DFT results

crystal & symmetry & case & functional & computed electronic band gap [eV] \\
\hline
cubic antiperovskite Ca$_3$SbN & - & -1% [110] uniaxial strain & GW (G₀W₀@PBE) & 0.77 \\
Si$_2$CGe & No. 8 & (001) plane strained biaxially by -1.5% & GFN1-xTB (tight binding) & 0.00 \\